Formula; Space group; System; experimental value; Method; γ_surf [J/m2]
NbTiC2; P4/mmm; (001) slab; -; DFT (r2SCAN); 1.63
beta-Ni3Sb; Fm-3m; (211) surface, no spin; -; r2SCAN+rVV10; 1.64
ZnTi3; Pm-3m; (100) slab; -; DFT (r2SCAN); 1.96
Nd2TeS2; P-3m1; (01-11) slab; -; DFT (r2SCAN); 0.47
PtLuP; P-6m2; (10-10) slab; -; DFT (r2SCAN); 1.63
Ru3ThB2; P6/mmm; (10-11) slab; -; DFT (r2SCAN); 2.13
Pd3Lu; Pm-3m; (110) slab; -; DFT (r2SCAN); 1.77
cubic Laves phase Pd2Sr; Fd-3m; (111) slab, alternative termination; -; DFT (PBE); 0.94
CuNaSe; P4/nmm; (001) slab; -; DFT (PBE); 0.19
Zr2ScSb; P42/mmc; (100) slab; -; DFT (r2SCAN); 1.39
Ga2Cu2Y; I4/mmm; (103) slab; -; DFT (r2SCAN); 1.17
NbOs2Ir; P4/mmm; (111) surface; -; DFT (r2SCAN); 2.73
GaY3C; Pm-3m; (210) slab; -; DFT (r2SCAN); 1.44
ω-Ti; -; (11-22) slab; Ti (phase not stated): mean surface energy = 1.69 J/m² (at melting point); DFT (r2SCAN); 2.20
alpha-quartz-type BeF2; -; (01-12) slab; -; DFT (r2SCAN); 0.84
Os3Ru3Pa2B4; P6/mmm; (10-10) slab; -; DFT (r2SCAN); 2.55